Cs3RbAg2PAs (Pm)
functional: HSE06 hybrid DFT
average distance from Cs to its 15 nearest neighbors: 3.980 Å
average distance from Rb to its 15 nearest neighbors: 3.982 Å